Simulation summary

According to rVV10, monoclinic S₅SeSn₂Zr (Cm, monoclinic) has a lowest optical phonon at the zone centre (negative if imaginary) of 38.22 cm⁻¹.
At the PET-MAD-S 1.6 (machine-learned potential) level, tetragonal Cl₂FRb (P4/mmm, tetragonal) shows a lowest optical phonon at the zone centre (negative if imaginary) of 64.63 cm⁻¹.
At the PBEsol level, orthorhombic Al₄MgY (Immm, orthorhombic) shows a lowest optical phonon at the zone centre (negative if imaginary) of 28.35 cm⁻¹.
At the SevenNet-0 (machine-learned potential) level, triclinic Ag₃InLa₃ (P1̄, triclinic) shows a lowest optical phonon at the zone centre (negative if imaginary) of 24.64 cm⁻¹.
According to PBEsol, Cs3Au2Br (P4/mmm) has a lowest optical phonon at the zone centre (negative if imaginary) of 29.31 cm⁻¹, a mean electronic relative permittivity of 4.694, a long-wavelength refractive index (mean over directions) of 2.167 and a birefringence (extraordinary less ordinary index) of -0.063.
At the EAM (force field) level, tetragonal ordered TaW₀.₅Mo₀.₅ (P4mm, tetragonal) shows a lowest optical phonon at the zone centre (negative if imaginary) of 111.4 cm⁻¹.
At the PBEsol level, trigonal ordered InP₀.₅Sb₀.₅ (P3̄m1, trigonal) shows a lowest optical phonon at the zone centre (negative if imaginary) of 30.68 cm⁻¹.
At the PBEsol level, tetragonal Co₂Ga₂Sr (I4/mmm, tetragonal) shows a lowest optical phonon at the zone centre (negative if imaginary) of 96.61 cm⁻¹.
At the PBEsol level, tetragonal AlCuLaSi₂ (I4̄m2, tetragonal) shows a lowest optical phonon at the zone centre (negative if imaginary) of 87.76 cm⁻¹.
At the PBEsol level, tetragonal Ag₄AlLa₅ (P4/mmm, tetragonal) shows a lowest optical phonon at the zone centre (negative if imaginary) of 32.50 cm⁻¹.
According to PET-MAD-S 1.6 (machine-learned potential), orthorhombic Ag₂SSe₂Sn (Cmc2₁, orthorhombic) has a lowest optical phonon at the zone centre (negative if imaginary) of 22.09 cm⁻¹.
According to PBEsol, hexagonal Ge₂Pd₆S (P6̄2m, hexagonal) has a lowest optical phonon at the zone centre (negative if imaginary) of 67.25 cm⁻¹.
At the MACE-MPA-0 (machine-learned potential) level, Y2Co2Ga (Cmmm) shows a lowest optical phonon at the zone centre (negative if imaginary) of 100.4 cm⁻¹.
According to PET-OMat-S (machine-learned potential), trigonal Ni₃Si₄Ti₂ (P3̄m1, trigonal) has a lowest optical phonon at the zone centre (negative if imaginary) of 70.11 cm⁻¹.
According to PBEsol, monoclinic BiCuSe₃Sn (P2₁/m, monoclinic) has a lowest optical phonon at the zone centre (negative if imaginary) of 15.45 cm⁻¹.
According to MACE-MPA-0 (machine-learned potential), monoclinic ClCs₂HO (P2₁/m, monoclinic) has a lowest optical phonon at the zone centre (negative if imaginary) of 37.81 cm⁻¹.